Calculated properties

a shorted capacitor of tetragonal (P4mm) KNbO3 (001) between Pd(001) electrodes, 16 cation planes thick, ending in NbO2 below and KO above, fcc Pd strained to fit the film, abrupt single-domain model, polarized toward the top interface, reached by spontaneous reversal from the opposite polarity by HSE06 band edges on the r2SCAN+rVV10 line-up (remark: this method missed its lab check; carriers spilled into the film in r2SCAN+rVV10, so barriers and fields reflect a pinned band edge, not the interface) => Schottky barrier for electrons ΦBn (P away from the contact) 0.22 eV, n-type Schottky barrier with polarisation pointing towards the interface 0.71 eV, p-type SBH (polarization away from the interface) 2.70 eV, hole barrier height for polarization directed toward the interface 2.20 eV
surface reaction Ti(CH3)2(ads) + H(ads) → Ti(CH3)(ads) + CH4(ads) on Si-terminated C49 TiSi2(021) (a < c < b setting) by harmonic transition-state theory on RPBE//rev-vdW-DF2 (remark: the barrier may be far too high, as the path may not begin at the reactant's lowest pose; the path may not begin at the reactant's pose) => log10 of the site-normalized backward rate constant in s⁻¹ at unit coverages, 300 °C -1.8
tin on the indium site near the interface of a-Al2O3 on a-In3GaZn2O8, 6.6 Å from interface 1 on the amorphous In3GaZn2O8 side by TASK (remark: one site in one model; shallow levels aren't counted) => charge state stable throughout the band gap of amorphous In3GaZn2O8 1 e
reactant complex of the gas-phase protolysis Rh(acac)(cod) + HI → Rh(cod)I + Hacac, singlet; Hacac: acetylacetone (enol), acac: acetylacetonate, cod: 1,5-cyclooctadiene by r2SCAN-D4//ωB97X-D3(BJ) (remark: not checked against measurements) => enthalpy relative to the separated reactants at 298 K -54.9 kJ/mol
additional Cl atom in a-Ti42Si8N50, averaged over cells, excluding ZPE by RPBE on rescaled r2SCAN geometries (remark: not checked against measurements; a most stable site has a host atom moved to another place, and a lower one may have been missed; the glass itself settled at a site, which makes this unsure; a site's energy may be too low, if the glass itself settled; the glass itself settled at a saddle, which makes this unsure; for H in metallic glasses such barriers are mostly above the measured ones; a learned potential made the glass) => activation energy for diffusion Qd 3.38 eV
c-[CH(SiI2)CHCHCHCH] adsorbed on TaSi2(10-12) with Si termination by rev-vdW-DF2 (remark: some starts fell apart, so it may be short-lived) => shortest interfacial Si–Ta bond, adsorbate Si to surface Ta 2.64 angstrom, shortest Si-Si bond length at the adsorbate/surface interface 2.86 angstrom, shortest interfacial I–Ta bond, adsorbate I to surface Ta 3.05 angstrom, shortest interfacial I–Si bond, adsorbate I to surface Si 3.07 angstrom, shortest interfacial C–Si bond, adsorbate C to surface Si 1.94 angstrom, shortest interfacial C–Ta bond, adsorbate C to surface Ta 2.77 angstrom
Cl⁻ coordination to aqueous [GaCl(H2O)5]²⁺ forming [GaCl2(H2O)4]⁺ and releasing H2O by r2SCAN-D4/SMD//B3LYP-D4 with no outer waters (remark: the same calculation in ωB97M-V/SMD missed its lab check; the method's mean absolute error on like measurements is 8.8 log units) => log₁₀ K_bind (25 °C) 11.6
HNEt2 adsorbed on bare RuAl(110), coverage 1.00 per nm², intact by rev-vdW-DF2 => closest bonding distance of adsorbate N to surface Ru 2.34 angstrom
coherent epitaxial Rh film on Pt(110) by RPBE (remark: the same calculation in r2SCAN+rVV10 missed its lab check on wetting) => formation energy per atom of monolayer 1 relative to the unstrained bulk metal (negative = wetting) 0.21 eV, layer 2 addition energy per atom, relative to the equilibrium bulk metal 0.17 eV, layer 3 addition energy per atom, relative to the equilibrium bulk metal 0.03 eV, change in surface energy on adding the first monolayer, relative to the bulk metal 0.30 J/m², binding energy per atom of the first monolayer relative to free atoms (positive = bound) 4.78 eV, energy per film atom to move the first monolayer from on top of the substrate to just below its top layer -0.14 eV
single Cu adatom on bare wurtzite ZnO(10-10) by r2SCAN+rVV10 (remark: this method missed its lab check on barriers; a lower route may have been missed) => lowest hopping diffusion barrier 0.380 eV
Zn-substituted wurtzite GaN, 6.25% on cation sites, with 2.08% of N sites vacant to compensate, zero external stress, random alloy modelled by one Ga45Zn3N47 SQS by r2SCAN (remark: not checked against measurements) => open-circuit longitudinal sound velocity along the c axis 7.91 km/s
short-circuited V(001)/BaTiO3(001)/V(001) capacitor with a tetragonal P4mm film, 17 cation planes thick, ending in TiO2, bcc V strained to fit the film, abrupt single-domain model, planes counted from the interface that the polarization points away from by r2SCAN+rVV10 (remark: not checked against measurements; the electrode is strained by up to 5.9%) => mean cation Bader charge q_Bader in cation plane 1 2.00 e, mean cation Bader charge q_Bader in cation plane 2 1.57 e, mean cation Bader charge q_Bader in cation plane 3 2.29 e, mean cation Bader charge q_Bader in cation plane 4 1.56 e, mean cation Bader charge q_Bader in cation plane 5 2.29 e, mean cation Bader charge q_Bader in cation plane 6 1.56 e
L12 Al3Sc(111) / 7 atomic planes of N-terminated rock-salt TaN(111) / L12 Al3Sc(111) junction, lowest layer named first, shared in-plane supercell holding 4:13:4 surface cells, peak strain 2.1%, angle between close-packed rows across the lower interface 14°, across the upper 14°, metal on both sides oriented alike by LAK + Landauer transport (remark: the same calculation in r2SCAN missed its lab check on sharp joins of pure metals; an idealized interface) => resistance–area product (RA) 11.9 fΩ m², mean electron reflection probability 86.5 %, Landauer conductance divided by cross-sectional area 0.07269 ×10¹⁵ S/m²
germanium–xenon neutral-atom pair in isolation, lowest-energy state found, with respect to the isolated atoms by scalar-relativistic r2SCAN (remark: not checked against measurements) => two-body interaction energy at 0.3 Å separation 10213.7 eV, two-body interaction energy at 0.35 Å separation 6918.9 eV, two-body interaction energy at 0.4 Å separation 4854.4 eV, two-body interaction energy at 0.45 Å separation 3414.7 eV, two-body interaction energy at 0.5 Å separation 2468.5 eV, two-body interaction energy at 0.6 Å separation 1394.6 eV
vacancy-compensated Co-doped Pca2₁ ZrO2, Co on 6.25% of cation sites and vacancies on 3.12% of O sites, zero external stress, one special quasi-random Zr30Co2O62 cell, domain-wall-free switching with interchange of the spacer and polar layers by LDA (remark: not checked against measurements) => polarization reversal barrier 43.8 meV per formula unit, energy difference between the reversed and initial states at fixed dopant positions 41.2 meV per formula unit, half of the polarisation reversal 2P_s along the c-axis 47.4 μC/cm2
the reaction Ta(NH2)Cl2* → Ta(NH2)Cl* + Cl* on N-terminated ε-TaN(10-11) by rev-vdW-DF2 (remark: this method missed its lab check) => activation energy (Ea) relative to the adsorbed reactant state 0.15 eV
ZrSi2-type LuGe2, r2SCAN cell and atomic positions, with b > a > c by r2SCAN => vF (Fermi-surface average) 8.84 ×10⁵ m/s
gas-phase dissociative ionization e⁻ + SiEt(OMe)2 → SiEt(OMe) + OCH3⁺ (rearranged) + 2 e⁻ by B2GP-PLYP-D3(BJ)//ωB97X-D3(BJ) (remark: not checked against measurements) => thermochemical reaction threshold ΔE(0 K) 10.58 eV
*CH2CH(CH)O + *O → *CHCH(CH)O + *OH on Ir(211) by harmonic transition-state theory on r2SCAN+rVV10//rev-vdW-DF2 (remark: the same calculation in rev-vdW-DF2 missed its lab check on barriers) => log10 k_fwd (s⁻¹ per site, unit coverages) at 200 °C -3.5, log10 k_fwd (s⁻¹ per site, unit coverages) at 300 °C -0.6, log10 k_fwd (s⁻¹ per site, unit coverages) at 400 °C 1.5, log10 of the site-normalized backward rate constant in s⁻¹ at unit coverages, 300 °C -2.3
wurtzite GaN alloyed with Sc at 33.3% of the cation sites, (0001) layer biaxially strained by +2%, one quasi-random Ga32Sc16N48 structure, one polar domain by PBEsol (remark: not checked against measurements) => piezoelectric tensor component e33 2.47 C/m2, piezoelectric tensor component e31 -0.45 C/m2, piezoelectric tensor component e15 -0.15 C/m2, e31,f piezoelectric coefficient of a substrate-clamped film -2.02 C/m2
oxidative addition RuCl4(g) + H2(g) → RuH2Cl4(g) by ωB97X-D3(BJ) (remark: a ground state's spin is unsure; a structure keeps a stray imaginary mode; spin-contaminated; a species has a lower, rearranged form; the bond is only partly broken in the product) => reaction entropy ΔSr (298 K, 1 bar) -108.4 J/(mol K), ΣZPE(products) − ΣZPE(reactants) 13.2 kJ/mol
reaction Ru(EtCp)(dmpd)* + O* → Ru(cyclo[C(CHCH3)CHCHCHCH])(dmpd)* + OH* on Ru(0001), dmpd: 2,4-dimethylpentadienyl by harmonic transition-state theory on r2SCAN+rVV10//rev-vdW-DF2 (remark: the same calculation in rev-vdW-DF2 missed its lab check on barriers; an adsorbed state has a lower form, perhaps behind a barrier; no saddle, and the path may rise further) => log10 k_fwd (s⁻¹ per site, unit coverages) at 200 °C -3.0, log10 k_fwd (s⁻¹ per site, unit coverages) at 300 °C -0.3, log10 k_fwd (s⁻¹ per site, unit coverages) at 400 °C 1.6
gas-phase dissociative electron attachment e⁻ + AlMe2(iPr) → AlMe(iPr) + CH3⁻ by ωB97M-V//ωB97X-D3(BJ) (remark: not checked against measurements) => thermochemical reaction threshold ΔE(0 K) 3.57 eV
P on Te's site in free-standing monolayer GaTe by HSE06 => most stable charge state for EF at midgap -1 e, most positive stable charge state 0.00 e, smallest stable q (signed) -1 e
AlN, Ca replacing Al, total magnetization (μB): 1 for q = 0, 0 for q = -1 by HISS (remark: from an extrapolated curve; such barriers missed their lab check, and real ones can be far lower) => classical activation energy for hole capture at charge -1, from the CC diagram 0.10 eV
monoclinic ZrO2 (P2_1/c, No. 14), F replacing O, charge 0, spin 1/2, on the O site with 3 Zr at a mean 2.09 Å, about C1 symmetry, nucleus: Zr with 7 O at 2.07 to 2.29 Å, 3.32 Å from the atom with the most spin by HSE06 => net unpaired spin inside the atomic Voronoi polyhedron 0.064 electrons, s-projected spin magnetization within the atom's PAW sphere 0.005 electrons, integrated d spin density inside the atomic PAW sphere 0.044 electrons
ZrO2/SiO2 on Si(001), Si atom (bonded to 1 H at 1.49 Å and 3 Si at 2.37 to 2.43 Å; 0.5 Å into the Si from the Si/SiO2 interface at the channel's upper face) in a stack by r2SCAN ΔSCF on HSE06 geometries (remark: atoms' shifts narrowly missed their lab check; one small model of the interface; the frozen core made Si's shifts 12% too large in test molecules) => Si 2p XPS peak shift towards higher binding energy from the average position inside the elemental silicon 0.26 eV
monoclinic HfO2 (P21/c), Ni on Hf's site by r2SCAN => number of unpaired electrons in the +2 charge state 0.0, number of unpaired electrons in the 0 charge state 0.0, number of unpaired electrons in the -1 charge state 1, number of unpaired electrons in the -2 charge state 2, number of unpaired electrons in the -3 charge state 1, number of unpaired electrons in the -4 charge state 0.0
an isolated pair of neutral He and Li atoms, lowest electronic state found, relative to the separate atoms by scalar-relativistic r2SCAN (remark: not checked against measurements) => two-body interaction energy at 2 Å separation 0.244 eV, two-body interaction energy at 2.2 Å separation 0.194 eV, two-body interaction energy at 2.4 Å separation 0.152 eV, two-body interaction energy at 2.6 Å separation 0.115 eV, two-body interaction energy at 2.8 Å separation 0.083 eV, two-body interaction energy at 3 Å separation 0.059 eV
SiGe (F-43m) with Tl replacing 3.12% of the Si atoms (7.3×10²⁰ cm⁻³), ordered-alloy model without spin-orbit coupling, periodic arrangement of neutral dopant atoms, undoped bulk r2SCAN cell dimensions by r2SCAN (remark: the same calculation in HSE06 missed its lab check) => optical effective mass of holes m*_opt 0.328 m0, Drude plasma frequency 1.75 eV
short-circuited Cr(001)/BaTiO3(001)/Cr(001) capacitor with a tetragonal P4mm film, 16 cation planes thick, ending in TiO2 below and BaO above, bcc Cr strained to fit the film, single domain, polarized away from the top interface, reached by spontaneous reversal from the opposite polarity by PBEsol on r2SCAN+rVV10 geometries (remark: not checked against measurements; carriers spilled into the film in r2SCAN+rVV10, so barriers and fields reflect a pinned band edge, not the interface) => through-thickness electric field in the film (positive along P, negative against it) 1.7 MV/cm
HCN(ads) → CH(ads) + N(ads) on TiSi(210) (Si termination, b < c < a setting) by harmonic transition-state theory on rev-vdW-DF2 (remark: this method missed its lab check on barriers) => log10 k_fwd (s⁻¹) at 200 °C 4.1, log10 k_fwd (s⁻¹) at 300 °C 5.7, log10 k_fwd (s⁻¹) at 400 °C 6.8, log10 of the site-normalized backward rate constant in s⁻¹ at unit coverages, 300 °C 0.0, log10 of the reaction probability per incident gas molecule at 300 °C 0.0